Computed values

Compound	Space group	Functional	Result
Na2Ag3F4Br	Cm	r2SCAN	mean distance from Ag to its 6 nearest neighbours 2.602 Å; mean distance from Na to its 6 nearest neighbours 2.472 Å
AgCu2SbTe4	#12	r2SCAN	mean distance from Ag to its 6 nearest neighbours 2.928 Å; mean distance from Cu to its 6 nearest neighbours 2.977 Å